| formula | symmetry | case | experiment | method | remark | result |
|---|---|---|---|---|---|---|
| tetragonal intermetallic Ba₂Ag₄Zn₃Ga | #115 | - | - | HSE12s | - | density of states within about 0.4 eV of the Fermi level 0.468 states/eV per atom |
| TaSn3S4Se4 | Pm | - | - | DFT-LDA | - | density of states within about 0.4 eV of the Fermi level 0.232 states/eV per atom |
| monoclinic intermetallic PtPd₃Ni₄ | #12 | Zn atom occupying a Pd lattice site (next to 8 Ni and 4 Pd), 1 in every 12 substituted | - | BEEF-vdW | - | density of states within about 0.4 eV of the Fermi level 1.422 states/eV per atom; net spin moment of the cell 15.14 μB; largest spin moment on one atom 0.749 μB |
| tetragonal tantalum selenide Ta₂Se | #129 | N atom occupying a Se lattice site, 1 in every 8 substituted | - | HSE12s | - | density of states within about 0.4 eV of the Fermi level 0.401 states/eV per atom |
| L12 Fe3Pt | Pm-3m | - | ordered moment = 2.7 μB (Cu3Au type, for Fe, 4.2 K, atomically ordered) | BEEF-vdW | - | density of states within about 0.4 eV of the Fermi level 1.090 states/eV per atom; spin polarisation near the Fermi level -59.45 %; largest spin moment on one atom 2.750 μB |
| monoclinic NbWS₂Se₂ | #8 | neutral S vacancy defect (site 4 of 4), 24-atom supercell | - | r2SCAN+D3(BJ) | - | density of states within about 0.4 eV of the Fermi level 0.464 states/eV per atom |
| hexagonal titanium diboride | - | Li atom occupying a Ti lattice site, 1 in every 8 substituted | - | r2SCAN meta-GGA | - | density of states within about 0.4 eV of the Fermi level 0.173 states/eV per atom |
| orthorhombic GeSiC₃ | #44 | - | - | DFT (PBEsol) | - | density of states within about 0.4 eV of the Fermi level 0.105 states/eV per atom |
| monoclinic intermetallic TiRu₂IrCo₄ | #12 | Fe atom occupying a Co lattice site (site 1 of 3), 1 in every 16 substituted | - | HSE06 hybrid DFT | doubtful: the cells may be in different spin or electronic states, so their differences needn't come from the stated change | density of states within about 0.4 eV of the Fermi level 0.413 states/eV per atom; net spin moment of the cell 35.07 μB |
| cubic intermetallic HfZrZn₄ | #216 | Ti atom occupying a Hf lattice site, 1 in every 4 substituted | - | HSE06 hybrid DFT | - | density of states within about 0.4 eV of the Fermi level 0.349 states/eV per atom; spin polarisation near the Fermi level -2.06 %; net spin moment of the cell 9.767 μB; largest spin moment on one atom 1.661 μB |
| Y2Ni3TiGe4 | P-4m2 | Pd substituting for Ni (8-fold site), 1 in 12 | - | HSE12s | - | density of states within about 0.4 eV of the Fermi level 0.335 states/eV per atom |
| monoclinic Sb₂AsS₂ | #12 | Pt atom occupying an As lattice site, 1 in every 6 substituted | - | rVV10 | - | density of states within about 0.4 eV of the Fermi level 0.139 states/eV per atom |
| L21 TiPd₂Al | - | - | - | DFT (PBEsol) | - | density of states within about 0.4 eV of the Fermi level 0.759 states/eV per atom |
| trigonal In₄N₂PAs | #156 | - | - | DFT (PBEsol) | - | density of states within about 0.4 eV of the Fermi level 0.107 states/eV per atom |
| cubic intermetallic V₃Co | #223 | Nb atom occupying a Co lattice site, 1 in every 8 substituted | - | HSE06 hybrid DFT | - | density of states within about 0.4 eV of the Fermi level 0.571 states/eV per atom |
| tetragonal intermetallic ScZr₂Fe | #99 | neutral Zr vacancy defect (14-fold site), 32-atom supercell | - | HISS | - | density of states within about 0.4 eV of the Fermi level 0.560 states/eV per atom |
| cubic hafnium zinc nitride Hf₃Zn₃N | #227 | Al atom occupying a Zn lattice site (12-fold site), 1 in every 12 substituted | - | r2SCAN meta-GGA | - | density of states within about 0.4 eV of the Fermi level 0.538 states/eV per atom |
| tetragonal strontium palladium tin arsenide SrPd₂SnAs | #129 | neutral As vacancy defect, 30-atom supercell | - | DFT-LDA | - | density of states within about 0.4 eV of the Fermi level 0.482 states/eV per atom |
| triclinic SnSi₅C₂Ge₄ | #1 | neutral C vacancy defect (next to 3 Si and 1 Sn), 24-atom supercell | - | HSE06 hybrid DFT | - | density of states within about 0.4 eV of the Fermi level 0.145 states/eV per atom |
| rhombohedral vanadium hafnium tantalum carbide VHf₂TaC₄ | #166 | Ti atom occupying a Hf lattice site, 1 in every 8 substituted | - | HSE06 hybrid DFT | - | density of states within about 0.4 eV of the Fermi level 0.255 states/eV per atom |
| UVC2 | Pnma | - | - | OFR2 | doubtful: the average over energy may be far from the value at the Fermi level itself, and can even change the other way | density of states within about 0.4 eV of the Fermi level 1.014 states/eV per atom |
| triclinic NbSn₂S₅Se | #1 | Ga atom occupying a Sn lattice site (next to 6 S), 1 in every 8 substituted | - | HSE06+D3(BJ) | - | density of states within about 0.4 eV of the Fermi level 0.144 states/eV per atom |
| monoclinic PdHF₆ | #12 | neutral Pd vacancy defect, 32-atom supercell | - | r2SCAN-L | - | density of states within about 0.4 eV of the Fermi level 0.889 states/eV per atom |
| trigonal Hf₃S₃Se₂Te | #156 | - | - | DFT-LDA | doubtful | density of states within about 0.4 eV of the Fermi level 0.188 states/eV per atom |
| hexagonal intermetallic LaZnIn | #186 | Pb atom occupying an In lattice site, 1 in every 8 substituted | - | DFT (PBEsol) | - | density of states within about 0.4 eV of the Fermi level 0.415 states/eV per atom |
| cubic gold (Au) | #229 | Cr at a substitutional site, 6.25% Cr doping | - | mBEEF | - | density of states within about 0.4 eV of the Fermi level 0.310 states/eV per atom; spin polarisation near the Fermi level 19.26 %; net spin moment of the cell 4.347 μB; largest spin moment on one atom 3.929 μB |
| triclinic TaW₃S₇Te | #1 | I atom occupying a S lattice site (site 3 of 7), 1 in every 14 substituted | - | rVV10 | - | density of states within about 0.4 eV of the Fermi level 0.207 states/eV per atom |
| monoclinic intermetallic Ca₂Ir₂GaAl | #15 | - | - | r2SCAN meta-GGA | - | density of states within about 0.4 eV of the Fermi level 0.384 states/eV per atom |
| tetragonal Cs₂NbClI₅ | #107 | Te atom occupying a Cl lattice site, 1 in every 4 substituted | - | SCAN+rVV10 | - | density of states within about 0.4 eV of the Fermi level 0.666 states/eV per atom |
| D022 tantalum trialuminide | - | Sb atom occupying an Al lattice site (site 1 of 2), 1 in every 27 substituted | - | HSE06 hybrid DFT | - | density of states within about 0.4 eV of the Fermi level 0.198 states/eV per atom |
| rhombohedral intermetallic SrNiCuGa | #160 | - | - | HSE12s | - | density of states within about 0.4 eV of the Fermi level 0.461 states/eV per atom |
| rhombohedral intermetallic Ba₂Mg₃Al | #166 | neutral Mg-on-Ba antisite, 24-atom supercell | - | AM05 | - | density of states within about 0.4 eV of the Fermi level 0.746 states/eV per atom |